First-principles data

Li2ClBr (P4/mmm), (110) surface, 5.3 Å film / MACE-MPA-0 (machine-learned potential) / surface energy: 0.1 J/m2
Cd2HgS3 (P3m1), P substituting for S (site 3 of 6), 1 in 18 / DFT-PBEsol / energy of substitution: 2.0 eV
NiGa2S4, neutral Ga vacancy in a sheet, 28-atom cell / DFT-PBE / total spin magnetic moment of the cell: 4.999 μB / maximum local spin moment: 1.042 μB
Co4SiGe3 (R3, rhombohedral), Fe dopant on a Co site (FeCo) (next to 6 Co, 6 Ge and 1 Si), -1% biaxial strain in the (0001) plane (cubic {111}), 12.5% Fe substitution / vdW-DF-C09 / total spin magnetic moment of the cell: 1.002 μB / maximum local spin moment: 0.582 μB